First-principles data

Task: estimate the GGA-PBE result for neutral Si_N in willemite-II Si3N4 (28-atom cell).
Answer: mean outward relaxation of the nearest neighbours around the defect 0.328 Å and maximum atomic displacement in the host lattice 0.328 Å

Q: What does r²SCAN give for neutral V_Ge (site 1 of 5) in ordered Si0.5Ge2.5N4 (Pm) (28-atom cell)?
A: The mean outward relaxation of the nearest neighbours around the defect is 0.004 Å and the maximum atomic displacement in the host lattice is 0.298 Å.

Q: What does GGA-PBE give for neutral V_Si (site 2 of 5) in C6 Si5 Sn1 (P3m1) (36-atom cell)?
A: The mean outward relaxation of the nearest neighbours around the defect is 0.352 Å and the maximum atomic displacement in the host lattice is 0.406 Å.

Task: estimate the DFT-LDA result for neutral N_C in C1 N3 Ti4 (Pmmm) (32-atom cell).
Answer: mean outward relaxation of the nearest neighbours around the defect 0.013 Å and maximum atomic displacement in the host lattice 0.015 Å

Q: What does GGA-PBE give for neutral V_N (site 3 of 6) in Al2 Ga1 N3 (P3m1) (48-atom cell)?
A: The mean outward relaxation of the nearest neighbours around the defect is -0.065 Å and the maximum atomic displacement in the host lattice is 0.091 Å.

Q: What does GGA-PBEsol give for neutral V_Ge in Ge1 Mg1 O3 (R32) (40-atom cell)?
A: The mean outward relaxation of the nearest neighbours around the defect is 0.199 Å and the maximum atomic displacement in the host lattice is 0.236 Å.

Task: estimate the GGA-PBEsol result for neutral Sb_As (site 3 of 3) in Al1 As3 In3 Sb1 (R3m) (32-atom cell).
Answer: mean outward relaxation of the nearest neighbours around the defect 0.119 Å and maximum atomic displacement in the host lattice 0.123 Å

Q: What does GGA-PBEsol give for a neutral Al vacancy in α-Al2O3 (R-3c) (40-atom cell)?
A: The mean outward relaxation of the nearest neighbours around the defect is 0.154 Å and the maximum atomic displacement in the host lattice is 0.209 Å.

Task: estimate the GGA-PBE result for neutral V_Si (site 2 of 4) in ordered Ge0.2Si0.8 (R-3m) (30-atom cell).
Answer: mean outward relaxation of the nearest neighbours around the defect -0.173 Å and maximum atomic displacement in the host lattice 0.401 Å

Q: What does GGA-PBEsol give for a neutral Al-on-Ga antisite in AlInGa2P4 (I-42m) (32-atom cell)?
A: The mean outward relaxation of the nearest neighbours around the defect is 0.003 Å and the maximum atomic displacement in the host lattice is 0.005 Å.

Task: estimate the GGA-PBEsol result for neutral Ir_Rh in Al5 Ir1 Rh4 (P4/m) (30-atom cell).
Answer: mean outward relaxation of the nearest neighbours around the defect 0.008 Å and maximum atomic displacement in the host lattice 0.009 Å

Task: estimate the GGA-PBEsol result for a neutral Al vacancy (site 1 of 3) in D023 ZrAl3 (I4/mmm) (40-atom cell).
Answer: mean outward relaxation of the nearest neighbours around the defect -0.029 Å and maximum atomic displacement in the host lattice 0.081 Å